A C atom (in C11H19O2; bonded to 3 H and C; one of 6 alike) of reacted 2,2,6,6-tetramethyl-3,5-heptanedione (enol) (split into C11H19O2 (on Hf) and H (on O)) on (-111)-oriented monoclinic HfO2 after surface hydroxylation (2.3 × 10¹⁴ terminal and 2.3 × 10¹⁴ bridging OH groups/cm²) (areal coverage of 0.57 per square nanometer) was studied in r2SCAN ΔSCF on r2SCAN+rVV10 geometries (remark: not checked against measurements; other products may be lower), where its core-level C 1s binding-energy shift (relative to C bonded to 3 H and C in gaseous Hthd, a mean over 6 such atoms) equals -0.46 eV, its initial-state part of the C 1s shift (relative to C bonded to 3 H and C in gaseous Hthd, a mean over 6 such atoms) equals 0.58 eV and its final-state (screening) part of the C 1s shift (relative to C bonded to 3 H and C in gaseous Hthd, a mean over 6 such atoms) equals -1.04 eV. Within r2SCAN+rVV10//rev-vdW-DF2, COOH adsorbed on Ir(211) precovered with 1.6 (EtCp) per nm² (1.82 nm² cell) (remark: the same calculation in rev-vdW-DF2 missed its lab check on clean surfaces; the clean surface's cell may differ in width) is found to have an adsorption energy penalty vs. the clean surface (positive = weaker binding) of 0.01 eV. atomic I adsorbed on Ni/Si-terminated NiSi(111) precovered with 1.9 Me-amd per nm² (1.54 nm² cell, Me-amd: N,N'-dimethylacetamidinate) was studied in rev-vdW-DF2 (remark: this method missed its lab check on clean surfaces; the layer rearranges into a higher form than its reference, and a lower one may exist; the search may have missed a lower arrangement of the layer), where its binding energy to the surface (negative if bound) equals -2.81 eV. Sc on Hf's site next to interstitial H in HfZrO4 (Pc) (net spin 0 μB at charge 0 and 1 μB at charge -1) was studied in r2SCAN meta-GGA (remark: one charge is never the lowest (negative U); one charge would lose its carrier to a band; the host itself traps this carrier about as well; this method missed its lab check), where its (0/-) defect level above the top of the valence band equals 4.56 eV and its (0/-) defect level below the bottom of the conduction band equals -0.09 eV. An O atom (neighbours Ga at 1.79 Å (which has 4 O), Ga at 1.87 Å (5 O), Ga at 1.99 Å (6 O)) in a-Ga2O3 (melt-quench model no. 6, without defects, 1 eV smearing, energy calibration from the experimental ZnO peak position) was studied in LAK with a full core hole on r2SCAN geometries (remark: such values missed their lab check; a learned potential made the glass), where its O K-edge XANES onset energy at σ = 0.25 Mb equals 532.77 eV, its center of mass of the O K-edge XAS spectrum between 528 and 548 eV equals 539.05 eV, its location of the 1st of 2 maxima in the O K-edge absorption cross-section equals 534.5 eV and its O K-edge absorption peak energy (2nd of 2 peaks) equals 539.9 eV. Within optB88-vdW//rev-vdW-DF2, the reaction Mo(C6H6)* → Mo(cyclo[CCHCHCHCHCH])* + H* on Si-terminated Mo3Si(110) precovered with 17.7 Si per nm² (slab area 1.35 × 10⁻¹⁴ cm² per cell) (remark: the same calculation in rev-vdW-DF2 missed its lab check on clean surfaces' barriers; the surface itself rearranges; the layer rearranges into a lower form than its reference; the barrier may be far too high, as the path may not begin at the reactant's lowest pose; the search may have missed a lower arrangement of the layer; the barrier may be too low, as DFT didn't follow the whole path) is found to have an activation energy of the reverse reaction from the separately adsorbed products of 1.61 eV. Interstitial lithium (Li_i) in rutile tin dioxide (P4_2/mnm, #136) (charge state +1, free-carrier scattering neglected, directionally averaged) was studied in r2SCAN + T-matrix and Boltzmann transport (remark: this method missed its lab check on dopants that give free carriers; the defect's scattering is probably a little low), where its critical defect concentration for a 10% drop in κL at room temperature equals 5.8e+19 cm⁻³ and its critical defect concentration for a 50% drop in κL at room temperature equals 9.7e+20 cm⁻³. rutile TiO2 with 1 Sr for Ti and 2 Ta for Ti in 16 formula units (lowest arrangement found, stress-free, space group P1, the ideal rutile cell's axes a ≤ b, single domain at 0 K and fixed strain) was studied in r2SCAN+rVV10 with PBEsol's Born charges and ε∞ (remark: this method missed its lab check; the rutile cell can't hold a distortion that may lower it; the cell is polar, so this may be a frozen ferroelectric's response; undoped rutile TiO2 comes out much too soft), where its lowest principal static k-value equals 117, its intermediate principal value of the static permittivity tensor equals 130 and its maximum principal static relative permittivity equals 184. gaseous GeHF3 (name: trifluorogermane) was studied in binary-encounter-Bethe (BEB) theory on G0W0 levels//ωB97X-D3(BJ) (remark: this method missed its lab check), where its peak electron-impact total ionization cross section (TICS) equals 6.38 Å². Within ωB97M-V/SMD//B3LYP-D4 with no outer waters, the aqueous [Mn(NH3)5(H2O)]³⁺ ion (octahedral, S = 2) is found to have a lowest Wiberg bond order of manganese to ammonia nitrogen of 0.22, a WBI_max(Mn-NH3) of 0.38 and a Wiberg index of the manganese–water bond of 0.14. Within LAK on r2SCAN geometries, an O atom (bonded to 1 In, 1 Ga and 1 Zn; 2.90 Å from the defect) at interstitial H (charge +1; as a hydroxyl; nearest metals Zn at 2.3 Å, Zn at 2.4 Å, Zn at 2.5 Å, Ga at 2.6 Å and In at 2.9 Å) in a-InGaZnO4 (cooling rate 3 K/ps) (remark: such values missed their lab check; a learned potential made the glass; includes a lasting rearrangement of the glass) is found to have a ¹⁷O quadrupole coupling constant (C_Q) of 4.50 MHz. An iron dopant on an yttrium site (Fe_Y) in bixbyite yttrium oxide (Y site type: 6 × O at mean 2.28 Å, spin polarization 3 μB at q = +2 and 4 μB at q = +1) was studied in HISS (remark: such values missed their lab check), where its luminescence band width at 0 K for capture of an electron by the defect with charge +2 equals 0.63 eV. an O vacancy with added F near the interface of monoclinic HfO2(001) on amorphous SiO2 (2.0 Å into the amorphous SiO2 from interface 1) was studied in HSE06 hybrid DFT (remark: one site in one model), where its net spin magnetic moment in charge state +1 equals 0.00 μB, its d(F–Si), shortest bond of the F atom, q = +1 equals 1.588 Å and its intrinsic atomic orbital (IAO) partial charge of F in charge state +1 equals -0.55 e. the first transition state in the aqueous cleavage of the Si-O bond of Si(CH3)2-O in the ring Si(CH3)2O(SiH2O)3 (a cluster model of a low-k organosilicate) by F⁻ (3 further explicit waters, etchant at 1 mol/L, associative path; at this point: Si-F forms) was studied in B3LYP-D4/C-PCM, where its distance between the central Si and the leaving O equals 1.678 Å, its magnitude of the unstable-mode frequency equals 106 cm⁻¹, its Si-F distance (forming bond) equals 2.149 Å and its entering group–reaction centre–leaving group angle equals 80 deg. The band of the symmetric Hf-O stretch of OH bonded to Hf (mixed with the motion of the slab's own bonds; one mode per cell) at the reacting site before the step O-H* + O-Hf(OH)3* → (O)2Hf(OH)2* + H2O (earlier: HfCl4 binds at O-H and loses Cl as HCl, then H2O replaces the grafted group's Cl with OH, releasing HCl (three times)) on a-SiO2 terminated by OH at an areal density of 4.1 nm⁻² (computational cell 1.5 nm² in area) was studied in r2SCAN+rVV10 (remark: one small patch, and a learned potential made the glass; less sure, as it couples to atoms that were held), where its assigned motion's contribution to the vibrational band equals 46 %. The platinum-sulfur pair (Pt_Si–S_Si) in Si (silicon) (spin-polarized, total moment 1 μB at charge state +1 and 2 μB at charge state 0) was studied in HSE06 hybrid DFT (remark: the spin is unsure; such values missed their lab check), where its luminescence band width at 0 K for capture of an electron by the defect with charge +1 equals 0.12 eV. the reaction of [Co(H2O)6]²⁺ with C4H5NO4²⁻ in water to give [Co(C4H5NO4)(H2O)3] and 3 H2O (ligand, in any protonation state: L-aspartate) was studied in ωB97M-V/SMD//B3LYP-D4 with no outer waters (remark: this method missed its lab check; the method's mean absolute error on like measurements is 9.3 log units), where its log10 of the association constant at 25 °C equals 20.2 and its standard molar Gibbs energy of reaction at 25 °C equals -115.4 kJ mol⁻¹. Within RPBE//r2SCAN+rVV10, the reaction Mn* + 2 Cl* + HI(g) → Mn vacancy + MnClI(g) + HCl(g) at a top Mn atom (originally bonded to 5 Cl) on MnCl2(10-14) (periodic surface cell, 1.58 nm² in area) (remark: r2SCAN+rVV10 missed its lab check on which materials etch) is found to have a ΔE_overall per atom removed of 0.96 eV. A vacant oxygen site (Vac_O) in hexagonal germanium dioxide (spin-polarized, total moment 0 μB at charge state +2 and 1 μB at charge state +1) was studied in HSE06 hybrid DFT (remark: one charge is never the lowest (negative U); one vibration describes it poorly; such barriers missed their lab check, and real ones can be far lower), where its hole capture barrier Eb (classical, CCD, initial charge state q = +1) equals 0.30 eV. Al(CH3)3 adsorbed on Ru(10-15) with a precoverage of 7.4 CH3 nm⁻² (slab area 1.35 × 10⁻¹⁴ cm² per cell) was studied in RPBE//rev-vdW-DF2 (remark: the same calculation in rev-vdW-DF2 missed its lab check on clean surfaces; a bond is so stretched that an adsorbate may be little more than its pieces; the layer rearranges into a higher form than its reference, and a lower one may exist; an adsorbed state may be short-lived), where its binding energy to the surface (negative if bound) equals 1.28 eV. the fourth intermediate in the aqueous oxidation of the Si-Si bond of SiF3-SiF3 (a cluster model of silicon) by peracetic acid (3 further explicit waters, etchant at 1 mol/L, multistep oxidation; at this point: with the bond whole) was studied in ωB97M-V/SMD//B3LYP-D4, where its Wiberg bond order (WBO) of the silicon–silicon bond to the leaving group equals 0.78, its IAO atomic charge at the Si centre equals 1.56 e and its IAO charge on the leaving Si equals 1.62 e. Within PBEsol on HSE06 geometries, the silver-sulfur pair (Ag_Zn–S_O) in ZnO (zinc oxide) (charge 0, spin 1/2, about C3v symmetry, nucleus: S with 3 Zn at 2.27 Å and 1 Ag at 2.32 Å, part of the defect, 2.32 Å from the atom with the most spin) is found to have a CQ(³³S) of -17.2 MHz and a spin density integrated over the atom's Voronoi cell of 0.275 electrons. An O atom (bonded to 3 Ga; 2.88 Å from the defect) at an O vacancy (charge +2; the missing O was bonded to 1 In and 2 Ga; nearest metals Ga at 2.1 Å, In at 2.1 Å, Ga at 2.2 Å, Ga at 2.6 Å and Ga at 3.4 Å) in amorphous ternary oxide containing indium and gallium in a mole ratio of 1 to 2 was studied in r2SCAN meta-GGA (remark: such values missed their lab check; a learned potential made the glass), where its ¹⁷O quadrupole coupling constant (C_Q) equals 4.37 MHz and its electric-field-gradient (EFG) asymmetry η equals 0.47. the first transition state in the aqueous cleavage of the Si-O bond of Si(OSiH3)(OH)2-OH (a cluster model of SiO2) by OH⁻ (3 further explicit waters, etchant at 1 mol/L, associative path; at this point: Si-O forms) was studied in ωB97M-V/SMD//B3LYP-D4, where its Si-O Wiberg bond order (bond to the leaving group) equals 0.72, its IAO atomic charge at the Si centre equals 1.89 e, its IAO charge on the leaving O equals -0.92 e and its forming-bond Si–O Wiberg index equals 0.21.